Computed values

Within r2SCAN+rVV10, the (101) facet of Ti5NiGa4 [P4/mmm] (d_slab = 11.0 Å) (remark: doubtful) is found to have a net magnetic moment μ of 0.2 μB per atom.
Within r2SCAN, a lead atom occupying a thallium lattice site (Pb_Tl) in Tl2AlF5 [Cmcm] (sublattice concentration 1/8) is found to have a total spin moment m_s of the cell of 1 μ_B and a maximum local spin moment of 0.175 μ_B.
Within MS0, the (100) surface of ZrCoGe [P4/nmm] (3.8 Å film) is found to have a density of states N(E) averaged over approximately E_F ± 0.2 eV of 0.866 states/eV per atom.
Within HSE06, a (010)-oriented slab of calcium zirconate (approximately 10 Å thick, indexed in the ordered unit cell, with Mg on the outermost Ca sites) is found to have an ionization energy of 6.1 eV.
ZrCuAl [P-6m2] was studied in PBEsol, where its cell volume per atom equals 17 Å^3/atom.
A germanium atom occupying an oxygen lattice site (Ge_O) in wurtzite beryllium oxide [P6_3mc] (sublattice concentration 1/24) was studied in PBEsol (remark: doubtful: two programs disagree under PBEsol), where its maximum local spin moment equals 0.726 μ_B.
Within optB86b-vdW, an ultrathin sheet of P2WO8 [P-3m1] (2-layer-thick film) is found to have a calculated lowest direct bandgap of 1.721 eV.
Within PBEsol, the (110) facet of ordered Mg0.5Zn0.5Sc [P4mm] (d_slab = 11.1 Å) is found to have a work function φ of 3.4 eV.
ordered Ru2PdNiSi2.5Ge1.5 [Cm] was studied in PET-OMat-S (machine-learned potential), where its enthalpy of formation equals -0.4 eV per atom.
Within PBEsol, IrCu [P4/nmm] is found to have a density of states N(E) averaged over approximately E_F ± 0.2 eV of 0.716 states/eV per atom, an average Fermi velocity of 3.478 10⁵ m/s, a Voigt–Reuss–Hill shear modulus of 116.9 GPa, an E_Hill of 302.8 GPa, an elastic stiffness constant C11 of 441.4 GPa and an elastic stiffness constant C12 of 166.4 GPa.
Br substituting for Se (next to 3 W) in TaWS2Se2 [R3m] (1 in 8) was studied in TM (remark: doubtful: the average over energy may be far from the value at the Fermi level itself, and can even change the other way), where its density of states N(E) averaged over approximately E_F ± 0.4 eV equals 0.387 states/eV per atom.
Within rVV10, a sheet of V3Te2 [I4/mmm] (3 layers) is found to have a density of states N(E) averaged over approximately E_F ± 0.2 eV of 0.780 states/eV per atom.
HfPd4In3 [I4/mmm] was studied in LDA (remark: doubtful: the k-mesh, or the interpolation on it, may be too coarse), where its density of states N(E) averaged over approximately E_F ± 0.4 eV equals 0.337 states/eV per atom.
Within vdW-DF-C09, CuAl2AsSe2 [F222] is found to have a harmonic average of the effective mass of holes over crystal directions of 0.343 mₑ.
Within PBEsol, Sr3SSe2 [P-3m1] is found to have an incompressibility of 48 GPa.
The (010) facet of Pb3SSe2 [P2_1/m] (d_slab = 8.5 Å) was studied in HSE06, where its surface energy γ equals 0.2 J m-2.
Within r2SCAN, Ta3Si2 [P4/mbm] is found to have a mass per unit volume of 12.71 g/cm^3, an avg. NN distance r_NN of 2.530 Å, a cell length a of 6.682 Å, a c of 3.505 Å and a mean interatomic distance between tantalum and its 4 nearest neighbouring atoms of 2.629 Å.
Within MVS, Re substituting for Mn in Mn3Pt [Pm-3m] (1 in 24) (remark: doubtful: the cells may be in different spin or electronic states, so their differences needn't come from the stated change) is found to have a total spin moment m_s of the cell of 82.54 μ_B.
BaHfAs2 [R-3m] was studied in r2SCAN, where its cell length a equals 4.082 Å and its c equals 22.14 Å.
FeRhNi2 [I4/mmm] was studied in PET-OMat-S (machine-learned potential), where its lowest q = 0 optical phonon frequency ν_opt (minus sign if imaginary) equals 172.9 cm^-1.
A neutral vacancy on the gallium sublattice (V_Ga) (5-fold site) in Sr2AgGa3Ge4 [P-4m2] (relative to the pure elements, supercell of 30 atoms) was studied in PBEsol (remark: doubtful), where its formation energy E_f equals 0.5 eV.
Within r2SCAN, CsPo [P63/mmc] is found to have a cell volume per atom of 56 Å^3/atom.
Ta3W2Fe [P4/mmm] was studied in r2SCAN+rVV10, where its density of states N(E) averaged over approximately E_F ± 0.4 eV equals 0.655 states/eV per atom, its spin polarisation near the Fermi level equals 19.21 % and its maximum local spin moment equals 1.708 μ_B.
ordered PtSe0.5S0.5 [P4/mmm] was studied in r2SCAN, where its aggregate shear-wave velocity V_S equals 1.797 km/s and its θ_D from the mean sound velocity equals 235.0 K.